Calculated properties

HSE predicts that Zn5CdS5Se (No. 156) has an electron effective mass of 0.19 electron masses.